compound, symmetry, system, theory, remark, result
fourth intermediate in the aqueous cleavage of the Si-O bond of SiF3-OZr(OH)3 (a cluster model of a silicate of Zr) by HF, -, "3 further explicit waters, etchant at 1 mol/L, associative path; at this point: adduct", B3LYP-D4/C-PCM, -, d(Si–O) for the bond to the leaving group 1.844 Å
4H-silicon carbide, -, "substitutional Pd impurity at the Si site (PdSi), 4H polytype, charge 0, spin 1, on the hexagonal site of Si, about Cs symmetry, nucleus: C with 4 Si at 1.87 to 1.89 Å, 4.79 Å from the atom with the most spin", r²SCAN on HSE06 geometries, the ground state is unsure, Voronoi spin population of the atom 0.024 electrons
otherwise H-terminated Si(111), -, "band of the B-H stretch of BH3 bonded to Si (the higher in wavenumber of 2 such; one mode per cell) at the reacting site after the step B2H6(g) → BH3* + BH3(g) (at two neighbouring top atoms (bare Si and bare Si)), simulation cell of 1.2 nm²", rev-vdW-DF2, the product may have lower forms, mean bond length ⟨r⟩ of the stretching bonds 1.217 Å
diamond (carbon), -, "substitutional Sc (ScC), charge 0, spin 1/2, about Cs symmetry, nucleus: C with 4 C at 1.49 to 1.58 Å and 1 Sc at 2.45 Å, 1.49 Å from the atom with the most spin, mean of 4 alike", r²SCAN on HSE06 geometries, in a test radical the isotropic part was over 25% off the all-electron value, A_iso(¹³C) -11.7 MHz; b(¹³C) (where A∥ = a + 2b) 1.49 MHz
an O vacancy with added F near the interface of SiO2 on relaxed Si0.5Ge0.5(001), -, 0.0 Å into the amorphous SiO2 from interface 1, hybrid DFT (HSE06), one site in one model, "net spin magnetic moment in charge state +1 0.00 Bohr magnetons; shortest bond distance from the F atom, to a neighbouring Si, charge state +1 1.736 Å; partial charge of the fluorine atom from intrinsic atomic orbitals, charge state +1 -0.46 e"
reaction Cu(hfac)(cod)* → Cu(hfac)* + cod* on Al-terminated θ-CuAl2(001) precovered with 1.6 hfac per nm², -, "1.83 nm² cell, cod: 1,5-cyclooctadiene, hfac: hexafluoroacetylacetonate", optB88-vdW//rev-vdW-DF2, "the same calculation in rev-vdW-DF2 missed its lab check on clean surfaces' barriers; the barrier may be far too high, as the path may not begin at the reactant's lowest pose; the surface itself rearranges; the layer rearranges into a higher form than its reference, and a lower one may exist; further bonds break past the saddle", transition-state energy relative to the gas-phase reactant -1.76 eV
Si3N4 on Si(001), -, N atom (bonded to 3 Si at 1.74 to 1.78 Å; 4.3 Å from the defect's centre; 4.5 Å into the amorphous Si3N4 from the interface) at an N vacancy (charge +1; 1.6 Å into the amorphous Si3N4 from the interface) in a stack, PBEsol ΔSCF on HSE06 geometries, atoms' shifts narrowly missed their lab check; one small model of the interface, change in the same atom's N 1s binding energy on introducing the defect 0.22 eV; initial-state term of ΔE_B(N 1s) relative to the same atom in the defect-free model 0.31 eV; final-state contribution to the N 1s core-level shift relative to the same atom without the defect -0.09 eV
Ruddlesden-Popper Ba4Ti3O10, -, "stress-free, space group Fmm2, the ideal Ruddlesden-Popper cell's axes a ≤ b", DFT (LDA), this method missed its lab check, a 3.950 Å; lattice parameter b 3.950 Å; c 28.808 Å; formula-unit volume 224.77 Å³
"the aqueous conversion of [Hf(C2H3NO2)(OH)4]²⁻ (distorted octahedral, singlet, ligand bound by 1 O on N and 1 carbonyl O) to [Hf(C2H4NO2)(OH)5]²⁻ (pentagonal bipyramidal, singlet, ligand bound by 1 O on N and 1 carbonyl O, protonated at amide N)", -, "balanced by liquid water; ligand, in any protonation state: acetohydroxamate", r²SCAN-D4/SMD//B3LYP-D4 with no outer waters, not checked against measurements, standard-state Gibbs free energy change (25 °C) 9.8 kJ mol⁻¹
"gallium zinc oxide (amorphous, 1 Ga per 1 Zn)", -, "Ga atom (neighbours O at 1.82, 1.90, 1.98 and 2.25 Å; H at 1.67 Å; nearest metal Zn at 2.87 Å; 1.67 Å from the defect) at an O vacancy holding two H (charge 0; as two H on metals; the missing O was bonded to 2 Ga and 1 Zn; nearest metals Ga at 1.8 Å, Zn at 2.0 Å, Zn at 3.0 Å, Zn at 3.1 Å and Ga at 3.2 Å)", r²SCAN ΔSCF, not checked against measurements; a learned potential made the glass; includes a lasting rearrangement of the glass, XPS chemical shift ΔE_b of the Ga 2p level relative to its mean in the defect-free film 0.37 eV
"gallium zinc oxide (amorphous, 5 Ga per 1 Zn)", -, "Ga atom (neighbours O at 1.81, 1.83 and 1.83 Å; H at 1.62 Å; nearest metal Ga at 2.93 Å; 1.62 Å from the defect) at an O vacancy holding one H (charge +1; as H on metal; the missing O was bonded to 3 Ga; nearest metals Ga at 1.6 Å, Ga at 1.9 Å, Ga at 2.3 Å, Ga at 3.2 Å and Ga at 3.6 Å)", LAK ΔSCF on r²SCAN geometries, "not checked against measurements; a learned potential made the glass; includes a lasting rearrangement of the glass; without the cell's charged background, about 0.2 eV higher per unit of positive charge", XPS chemical shift ΔE_b of the Ga 2p level relative to its mean in the defect-free film 0.05 eV
HZO (HfZrO₄), Pc, "Ga-H pair (Ga_Hf–Hᵢ), polar orthorhombic phase, Hf and Zr in alternate (001) planes, charge -1, spin 1/2, about C1 symmetry, nucleus: Hf with 7 O at 2.05 to 2.25 Å, 3.39 Å from the atom with the most spin", hybrid DFT (HSE06), this charge is never the stable one; the isotropic part lacks core polarization, smallest-magnitude principal value of the ¹⁷⁷Hf hyperfine tensor 2.32 MHz; hafnium-177 hyperfine interaction tensor eigenvalue with the middle absolute value 2.60 MHz; largest-magnitude principal value of the ¹⁷⁷Hf hyperfine tensor 3.69 MHz